Computed values

| crystal | system | theory | remark | binding energy E_b of the silicon 2p3/2 level with respect to the vacuum level of the surface without adsorbates (calibrated to one measured line) [eV] | Si 2p3/2 relative binding energy (substrate line set to zero) [eV] |
|---|---|---|---|---|---|
| Si(100)-(2×1), with one H on each dimer atom | surface Si atom (bonded to 3 Si, and to Si of the adsorbate; 1.1 Å below the adsorbate-free surface's top heavy atom) beside reacted SiCl2 (inserted into a surface Si-Si bond), coverage 0.85 per nm² | PBEsol ΔSCF on r2SCAN+rVV10 geometries | its lab check passed, but had no case like this; other products may be lower | 104.00 | 0.01 |